Formula  System  Theory  Remark  Atoms-in-molecules (AIM) charge on Cu in the ground state [e]  net Bader charge of the core-ionized copper atom, core-hole charge included [e]
clean Cu(111)  surface Cu atom (bonded to 9 Cu, and to Ru of the adsorbate; 0.2 Å below the adsorbate-free surface's top heavy atom) beside the adsorbed product of the step RuCp2 → Ru(C5H5)* + C5H5*, adsorbed at a surface density of 1.14 × 10¹⁴ per cm²  r2SCAN on r2SCAN+rVV10 geometries  the product may have lower forms  -0.15  0.33